DFT results

InBi (indium bismuthide) (P4/nmm), [110] axis strained uniaxially by +1% / r²SCAN-L (remark: doubtful: the k-mesh, or the interpolation on it, may be too coarse) / N(E) within ~0.2 eV of EF: 0.274 states/eV per atom / mean carrier speed at the Fermi energy: 6.009 10⁵ m/s